First-principles data

Q: What does DFT-r2SCAN give for polar orthorhombic (Pca21) HfO2 with Al on 6.25% of the cation sites, Ti on 3.12% of the cation sites and compensating vacancies on 1.56% of the O sites (stress-free, one quasi-random Hf29Al2TiO63 cell, single domain, axis 1 the long one and 3 along the polarization as counted from fluorite) (remark: not checked against measurements)?
A: The piezoelectric constant d33,f of a clamped film (along c) is -4.65 pm/V.

Task: estimate the DFT (LDA) result for wz-AlN:Ca,Si with 16.7% Ca and 16.7% Si as percentages of all cation sites ((0001)-oriented film at +1% biaxial strain, single Al₃₂Ca₈Si₈N₄₈ special quasirandom structure, monodomain) (remark: the same calculation in r2SCAN+rVV10 missed its lab check).
Answer: piezoelectric constant d33,f of a clamped film (along its normal) 5.56 pm/V

Q: What does r2SCAN+rVV10 give for magnesium-doped wurtzite ZnO (16.7% of cation sites) ((0001)-oriented film at +2% biaxial strain, single Zn₄₀Mg₈O₄₈ special quasirandom structure, monodomain) (remark: this method missed its lab check)?
A: The piezoelectric constant d33,f of a clamped film (along its normal) is 10.57 pm/V.

Task: estimate the r2SCAN+rVV10 result for wurtzite AlN with Ca on 8.33% of the cation sites and Ti on 8.33% of the cation sites ((0001) film at -1% biaxial strain, one quasi-random Al40Ca4Ti4N48 cell, single domain) (remark: this method missed its lab check).
Answer: piezoelectric constant d33,f of a clamped film (along its normal) 4.51 pm/V

Q: What does DFT-r2SCAN give for the polar Pca2₁ phase of ZrO₂ with 6.25 cat.% Y and compensating vacancies on 1.56% of O sites ((001) film with εxx = εyy = +2% in the film plane, one quasirandom Zr₃₀Y₂O₆₃ supercell, monodomain, index 1 for the long axis, index 3 for the polarization direction relative to fluorite) (remark: not checked against measurements)?
A: The piezoelectric constant d33,f of a clamped film (along its normal) is -5.86 pm/V.

Task: estimate the r2SCAN+rVV10 result for gadolinium-doped wurtzite GaN (33.3% of cation sites) ((0001)-oriented film at +2% biaxial strain, single Ga₃₂Gd₁₆N₄₈ special quasirandom structure, monodomain) (remark: this method missed its lab check).
Answer: piezoelectric constant d33,f of a clamped film (along its normal) 9.04 pm/V

Q: What does DFT-PBEsol give for wurtzite GaN with Ca on 16.7% of the cation sites and Ti on 16.7% of the cation sites ((0001) film at -2% biaxial strain, one quasi-random Ga32Ca8Ti8N48 cell, single domain) (remark: the same calculation in r2SCAN+rVV10 missed its lab check)?
A: The piezoelectric constant d33,f of a clamped film (along its normal) is 2.78 pm/V.

Q: What does DFT-PBEsol give for lanthanum-doped wurtzite GaN (8.33% of cation sites) ((0001)-oriented film at +2% biaxial strain, single Ga₄₄La₄N₄₈ special quasirandom structure, monodomain) (remark: the same calculation in r2SCAN+rVV10 missed its lab check)?
A: The piezoelectric constant d33,f of a clamped film (along its normal) is 4.05 pm/V.

Task: estimate the DFT (LDA) result for wurtzite AlN with Zn on 16.7% of the cation sites and Si on 16.7% of the cation sites ((0001) film at -3% biaxial strain, one quasi-random Al32Zn8Si8N48 cell, single domain) (remark: the same calculation in r2SCAN+rVV10 missed its lab check).
Answer: piezoelectric constant d33,f of a clamped film (along its normal) 1.86 pm/V

Task: estimate the DFT-PBEsol result for polar orthorhombic (Pca21) ZrO2 with La on 6.25% of the cation sites and Ta on 6.25% of the cation sites ((001) film at -2% biaxial strain, one quasi-random Zr28La2Ta2O64 cell, single domain, axis 1 the long one and 3 along the polarization as counted from fluorite) (remark: not checked against measurements).
Answer: piezoelectric constant d33,f of a clamped film (along its normal) -3.14 pm/V

Q: What does r2SCAN+rVV10 give for wurtzite GaN with Mg on 8.33% of the cation sites and Ti on 8.33% of the cation sites ((0001) film at +2% biaxial strain, one quasi-random Ga40Mg4Ti4N48 cell, single domain) (remark: this method missed its lab check)?
A: The piezoelectric constant d33,f of a clamped film (along its normal) is 4.51 pm/V.

Q: What does r2SCAN+rVV10 give for wurtzite GaN with Sc on 8.33% of the cation sites ((0001) film at -1% biaxial strain, one quasi-random Ga44Sc4N48 cell, single domain) (remark: this method missed its lab check)?
A: The piezoelectric constant d33,f of a clamped film (along its normal) is 2.19 pm/V.

Task: estimate the DFT-r2SCAN result for the polar Pca2₁ phase of HfO₂ with 3.12 cat.% Mg and compensating vacancies on 1.56% of O sites ((001) film with εxx = εyy = -2% in the film plane, one quasirandom Hf₃₁MgO₆₃ supercell, monodomain, index 1 for the long axis, index 3 for the polarization direction relative to fluorite) (remark: not checked against measurements).
Answer: piezoelectric constant d33,f of a clamped film (along its normal) -1.12 pm/V

Task: estimate the DFT (LDA) result for wurtzite ZnO with Be on 8.33% of the cation sites ((0001) film at -1% biaxial strain, one quasi-random Zn44Be4O48 cell, single domain) (remark: the same calculation in r2SCAN+rVV10 missed its lab check).
Answer: piezoelectric constant d33,f of a clamped film (along its normal) 4.28 pm/V

Q: What does DFT (LDA) give for Ge-doped polar orthorhombic Hf₀.₅Zr₀.₅O₂ (Pca2₁) with Ge on 6.25% of cation sites ((111) film with εxx = εyy = -1% in the film plane, one quasirandom Hf₁₅Zr₁₅Ge₂O₆₄ supercell, monodomain, index 1 for the long axis, index 3 for the polarization direction relative to fluorite) (remark: not checked against measurements)?
A: The piezoelectric constant d33,f of a clamped film (along its normal) is -3.35 pm/V.

Task: estimate the r2SCAN+rVV10 result for polar orthorhombic (Pca21) HfO2 with Sr on 6.25% of the cation sites and compensating vacancies on 3.12% of the O sites ((111) film at +2% biaxial strain, one quasi-random Hf30Sr2O62 cell, single domain, axis 1 the long one and 3 along the polarization as counted from fluorite) (remark: not checked against measurements; the polar phase is strongly distorted).
Answer: piezoelectric constant d33,f of a clamped film (along its normal) 2.69 pm/V

Task: estimate the r2SCAN+rVV10 result for Ce-doped polar orthorhombic HfO₂ (Pca2₁) with Ce on 12.5% of cation sites ((111) film with εxx = εyy = -2% in the film plane, one quasirandom Hf₂₈Ce₄O₆₄ supercell, monodomain, index 1 for the long axis, index 3 for the polarization direction relative to fluorite) (remark: not checked against measurements).
Answer: piezoelectric constant d33,f of a clamped film (along its normal) -3.36 pm/V

Task: estimate the DFT-PBEsol result for polar orthorhombic (Pca21) HfO2 with Ba on 3.12% of the cation sites and compensating vacancies on 1.56% of the O sites ((001) film at +3% biaxial strain, one quasi-random Hf31BaO63 cell, single domain, axis 1 the long one and 3 along the polarization as counted from fluorite) (remark: not checked against measurements).
Answer: piezoelectric constant d33,f of a clamped film (along its normal) -14.29 pm/V

Task: estimate the DFT (LDA) result for wz-AlN:Ca,Zr with 8.33% Ca and 8.33% Zr as percentages of all cation sites ((0001)-oriented film at -1% biaxial strain, single Al₄₀Ca₄Zr₄N₄₈ special quasirandom structure, monodomain) (remark: the same calculation in r2SCAN+rVV10 missed its lab check).
Answer: piezoelectric constant d33,f of a clamped film (along its normal) 5.59 pm/V

Task: estimate the DFT-r2SCAN result for wz-AlN:Zn,Ti with 16.7% Zn and 16.7% Ti as percentages of all cation sites ((0001)-oriented film at 0% biaxial strain, single Al₃₂Zn₈Ti₈N₄₈ special quasirandom structure, monodomain) (remark: the same calculation in r2SCAN+rVV10 missed its lab check).
Answer: piezoelectric constant d33,f of a clamped film (along its normal) 5.14 pm/V

Q: What does DFT (LDA) give for lanthanum-doped wurtzite AlN (8.33% of cation sites) ((0001)-oriented film at +2% biaxial strain, single Al₄₄La₄N₄₈ special quasirandom structure, monodomain) (remark: the same calculation in r2SCAN+rVV10 missed its lab check)?
A: The piezoelectric constant d33,f of a clamped film (along its normal) is 7.67 pm/V.

Q: What does r2SCAN+rVV10 give for the polar Pca2₁ phase of ZrO₂ with 6.25 cat.% Gd and compensating vacancies on 1.56% of O sites ((001) film with εxx = εyy = -1% in the film plane, one quasirandom Zr₃₀Gd₂O₆₃ supercell, monodomain, index 1 for the long axis, index 3 for the polarization direction relative to fluorite) (remark: not checked against measurements; functionals disagree widely)?
A: The piezoelectric constant d33,f of a clamped film (along its normal) is -2.20 pm/V.

Q: What does r2SCAN+rVV10 give for lutetium-doped wurtzite AlN (16.7% of cation sites) ((0001)-oriented film at -3% biaxial strain, single Al₄₀Lu₈N₄₈ special quasirandom structure, monodomain) (remark: this method missed its lab check)?
A: The piezoelectric constant d33,f of a clamped film (along its normal) is 3.10 pm/V.

Q: What does r2SCAN+rVV10 give for Ce-doped polar orthorhombic Hf₀.₅Zr₀.₅O₂ (Pca2₁) with Ce on 6.25% of cation sites ((001) film with εxx = εyy = +1% in the film plane, one quasirandom Hf₁₅Zr₁₅Ce₂O₆₄ supercell, monodomain, index 1 for the long axis, index 3 for the polarization direction relative to fluorite) (remark: not checked against measurements)?
A: The piezoelectric constant d33,f of a clamped film (along its normal) is -5.29 pm/V.